Calculated properties

bare molybdenum(110), Mo(CO)6 adsorbed on a full inhibitor layer of octylphosphonic acid (bound by OctPO3H2 → PC8H18O3* + ½ H2; 5.9 per nm²), 1.54 nm² cell
functional: r²SCAN+rVV10
shortest O–H distance between the molecule and an inhibitor (O in the molecule, H in the inhibitor): 2.60 angstrom
Mo height of the precursor above the pristine layer's top heavy atom: 3.9 angstrom
Bader net charge of the adsorbate: -0.07 e